First-principles data

Compound & Symmetry & System & Method & Remark & Result \\
\hline
a free-standing (100) film of 8 cation layers cut from tetragonal (P42/nmc) HfO2 & - & indexed on a 3.6 × 3.6 × 5.2 Å cell, with 3 × (O replaced by 2 F) on each face per 37 Å² cell & LDA on r²SCAN+rVV10 geometries & not checked against measurements; it may have no barrier to the lower form; only metastable & γ_surf (mean of both faces, relative to the crystal and free HF and H2O at 0 K) -0.81 J/m²; energy with respect to the bulk monoclinic (P21/c) phase and isolated HF and H2O molecules at 0 K -119.3 meV per cation; absolute electrostatic potential energy difference between the vacuum regions on either side of the slab 0.17 eV \\
gaseous C2H2 & - & name: acetylene & binary-encounter-Bethe (BEB) theory on Hartree-Fock orbitals with an ωB97M-V threshold & - & maximum total electron ionization cross section σ_max 4.44 Å² \\
low-density a-InGaZnO4 (5.24 g/cm³) with interstitial O & - & at a site where it rests at charge 0 as a peroxide ion, with O bonded to Ga at 1.91 Å, Ga at 1.95 Å, and O bonded to In at 2.17 Å, Fermi level at the conduction band minimum, against ½O2 & HSE06 (relaxed in HSE06) & a learned potential made the glass; not checked against measurements, and a related check on crystals missed; one site in one model & formation energy in charge state 0 1.18 eV; formation energy in charge state -2 -0.84 eV \\
ZB InAs & - & Li interstitial, each chemical potential set to the energy per atom of the pure element & r²SCAN+rVV10 with HSE06 band edges & a lower state may be missing; not checked against measurements & formation energy ΔE_f with the Fermi level at the center of the bandgap -1.21 eV; q minimizing the formation energy E_f(q) at E_F = E_g/2 above the VBM 1 e \\
HfSiO4 & I41/amd & F on O's site, charge +1, atom: O with 1 Si at 1.59 Å and 2 Hf at 2.17 to 2.26 Å, 2.4 Å from the defect & r2SCAN & - & O Bader charge q (ground state) -1.49 e; Δq_Bader(O) relative to the pristine bulk -0.01 e \\
AlN & P63mc & Bi on N's site at the I2 stacking fault on (0001), charge 0 & r2SCAN & - & Bader charge of Bi at the site nearest the fault plane -2.10 e; nearest-neighbour distance of Bi at the site closest to the fault plane 2.388 Å; Bader charge of Bi far from the fault -2.14 e; Bi nearest-neighbour distance far from the fault plane 2.392 Å; defect relaxation volume away from the fault, in the bulk-like region 26.1 Å3 \\
a-InZnO (In:Zn = 1:1) & - & Zn atom (bonded to 5 O; to 4 O without the defect; 2.11 Å from the defect) at an O vacancy holding one H (charge +1; as H on metal; the missing O was bonded to 1 In and 3 Zn; nearest metals Zn at 1.9 Å, Zn at 2.0 Å, Zn at 2.1 Å, Zn at 2.7 Å and In at 3.0 Å) & HSE06 on r²SCAN geometries & such values missed their lab check; a learned potential made the glass; includes a lasting rearrangement of the glass & ⁶⁷Zn quadrupole coupling C_Q (eQV_zz/h) 35.2 MHz \\
Si dangling bond (backed by two Ge and one Si) with Al in place of the Si near the interface of HfO2/SiO2 on Si0.75Ge0.25(001) strained to Si & - & 0.6 Å into Si0.75Ge0.25 from interface 4, the lower-side (001) Si0.75Ge0.25–SiO2 interface & HSE06 & one site in one model; this method missed its lab check & A_iso(27Al) of the atom with the highest spin population, q = -1 518.7 MHz \\
MgAu2Ga & P63/mmc & - & HSE06 & not checked against measurements & ρλ along the a axis at constant λ 11.4 ×10⁻¹⁶ Ω m²; resistivity–mean free path product for transport along c, constant-λ approximation 25.7 ×10⁻¹⁶ Ω m²; directionally averaged resistivity–mean free path product, constant-λ approximation 14.0 ×10⁻¹⁶ Ω m² \\
bare Ru(0001) slab & - & surface Ru atom (bonded to 9 Ru, and to S of the adsorbate; level with the adsorbate-free surface's top heavy atom; one of 2 alike) beside intact adsorbed SF4, surface concentration Γ = 0.99 nm⁻² & r²SCAN+rVV10 & at best metastable, as a reacted form is lower & shortest Ru–Ru bond length 2.61 Å; Ru-Ru bond length (max) 2.72 Å; d(Ru–S_ads) 2.36 Å \\
gaseous HfCp(OH) & - & name: (cyclopentadienyl)(hydroxo)hafnium & ωB97X-D3(BJ) & - & smallest hafnium–carbon internuclear separation (central atom to ligand) 2.524 Å; maximum Hf–C distance (central atom to ligand) 2.549 Å; Hf–O interatomic distance 1.913 Å; Cg–Hf–O angle (Cg = Cp ring centroid) 179 deg \\
Al_Co substitutional defect at the coincidence-site interface of CoAl(110) and cubic (3C) SiC(111) with Si termination & - & Γ = 1/0.90 nm⁻² (antisite atoms), 8:11 surface-cell registry, azimuthal rotation 12.4°, SiC strained 3.1% and -3.3% & RPBE & the same calculation in r2SCAN missed its lab check; an idealized interface, with no sites tried inside the SiC; the host has moments that may be an artifact; the interface was relaxed in a higher electronic state & Rice–Wang change in the work of separation per antisite atom on the CoAl fracture surface (negative if embrittling) -0.76 eV \\